{"formula": "hexagonal GeO2", "case": "V_O-V_O, q = +2", "xc": "r²SCAN", "remark": "such values missed their lab check; an unsure alignment", "initial-state Ge 2p core-level binding energy shift relative to the pristine crystal for an atom 7.3 Å from the defect center [eV]": 1.31, "initial-state Ge 2p core-level binding energy shift relative to the pristine crystal for an atom 7.4 Å from the defect center [eV]": 1.27}